Calculated properties

Task: estimate the r2SCAN ΔSCF result for Ti on Hf's site next to Y on Hf's site in HfZrO4 [Pc] (polar orthorhombic phase, Hf and Zr in alternate (001) planes, charge -1, atom: Y with 7 O at 2.15 to 2.36 Å, part of the defect) (remark: such values missed their lab check, which had only other elements).
Answer: Y 3d core-level binding energy shift relative to substitutional Y on the Hf site in charge state -1 0.12 eV, Y 3d initial-state CLS vs. Y_Hf (q = -1) 0.14 eV and final-state relaxation contribution to the Y 3d BE shift (reference: Y on the Hf sublattice at charge -1) -0.02 eV